DFT results

Crystal; Space group; Method; N_5d(EF) of Ba in states/(eV·Ba atom); N_2p(EF) of O in states/(eV·O atom)
Ba4O3; R-3m, no. 166; r2SCAN+rVV10; 0.56; 0.038